Simulation summary

GGA-PBE run on rock-salt MgS (Fm-3m), +3.6% shear strain between [001] and [110] finished: mean nearest-neighbor separation = 2.615 Å, smallest first-neighbour distance of magnesium = 2.615 Å, longest center-to-vertex distance in the Mg coordination polyhedron = 2.615 Å
GGA-PBEsol run on tetragonal CsPbI₃, -4.5% biaxial strain in the (001) plane, other dimensions held finished: mean nearest-neighbor separation = 3.215 Å, smallest first-neighbour distance of lead = 3.052 Å, longest center-to-vertex distance in the Pb coordination polyhedron = 3.185 Å